DFT results

cubic TiNbWAl in F-43m, (110) surface plane, 4.5 Å thick / DFT (r2SCAN) / surface energy γ: 2.3 J/m²
orthorhombic GeSe2 in Fdd2, point defect Rh_Ge (site 2 of 2), on 1 of 12 sublattice sites / DFT (LDA) / net spin magnetization integrated over the cell: 0.999 μ_B / highest spin moment of any atom: 0.365 μ_B